DFT results

r2SCAN gives HfTiZr2Ta4Ge4 [P4mm] a mean atomic volume of 18.2 Å^3/atom.
r2SCAN predicts that PdAgZnGa [F-43m] has a mean atomic volume of 15.0 Å^3/atom.
r2SCAN predicts that CaCd2S3 [C2/m] has a speed of sound (shear waves, polycrystal) of 2.722 km/s and a Debye temperature derived from elastic moduli of 326.8 K.
PBEsol predicts that W2Nb2CN [P3m1] has a mean atomic volume of 12.9 Å^3/atom.